First-principles data

## La₂Pd₃ZnAl₄ in P4̄m2
DFT-r2SCAN results
hyperbolic spectral bandwidth Δ(ħω): 0.00 eV
average interband dielectric loss factor ε″ over the 800–2500 nm band: 37